formula	space group	case	theory	remark	result
In₇Te₁₀	R32, no. 155	substitutional Ge on the Te site (Ge_Te) (site 5 of 5), 1 of 20 replaced	DFT-r2SCAN	-	cell length c 19.33 Å; average distance from the dopant site to its 3 nearest neighbors 2.635 Å; ΔV_atom/V_atom 0.407 %
Pd₂Sn₄Sb(101̄1) surface	R3̄m, no. 166	7.7 Å thick film	DFT-PBEsol	-	vacuum work function 4.19 eV
pyrochlore Ca₂Nb₂O₇	-	substitutional Cr on the Nb site (Cr_Nb), 1 of 8 replaced	GAM	-	total spin moment per cell 1.03 μB; maximum site-projected spin moment 1.734 μB
Ba₅V₅O₁₄	P3̄m1, no. 164	substitutional C on the O site (C_O) (2-fold site), 1 of 14 replaced	DFT-PBEsol	-	density of electronic states g(E) within roughly 0.4 eV on either side of the Fermi level 0.334 states/eV per atom; spin polarization near the Fermi level 60.78 %; total spin moment per cell 3 μB; maximum site-projected spin moment 1.092 μB
Sc₂InN₃	Pmmm, no. 47	substitutional Cd on the In site (Cd_In), 1 of 4 replaced	rev-vdW-DF2	-	theoretical maximum gap around the Fermi energy 0.545 eV; theoretical E_gap (HOMO-LUMO) 0.000 eV
BaAg2VS4	I222	(010) surface, 3.5 Å film	DFT-PBEsol	-	total magnetic moment per atom 0.12 μB per atom
AlB2	P6/mmm	Pd substituting for Al, 1 in 24	DFT-HSE06	doubtful	substitution energy E_sub 0.39 eV
Ca₂Hf₃O₈(1 0 0) surface	C2/m, no. 12	15.7 Å thick film	HSEsol	-	EA 0.58 eV
ZrPt3Se5Te3	P3m1	I substituting for Se (site 5 of 5), 1 in 15	HISS	-	density of electronic states g(E) within roughly 0.4 eV on either side of the Fermi level 0.270 states/eV per atom
Cd₄SSe₃	Amm2, no. 38	neutral missing Cd atom (V_Cd) (next to 2 S and 2 Se), 32-atom supercell, elemental reference states	PET-MAD-S 1.6 (machine-learned potential)	-	defect formation enthalpy ΔHf 3.60 eV
Ca4Sb2N	I4/mmm	(100) surface, 7.1 Å film	r2SCAN+SOC	-	density of electronic states g(E) within roughly 0.2 eV on either side of the Fermi level 0.580 states/eV per atom
HfCu₂(101̄1) surface	P6/mmm, no. 191	11.2 Å thick film	DFT-PBEsol	-	density of electronic states g(E) within roughly 0.2 eV on either side of the Fermi level 0.661 states/eV per atom